First-principles data

rev-vdW-DF2 predicts that the band of the symmetric C-H stretch of CH3 bonded to C (3 modes per cell) at the reacting site after the step Si-H* + Hf(NEtMe)4 → Si-Hf(NEtMe)3* + HNEtMe on Si(111) with a full monolayer of H in on-top sites (1.2 nm² per periodic cell) (remark: not checked against measurements; the product may have lower forms) has an infrared intensity (per cell, field normal to the surface) of 0.3 km/mol.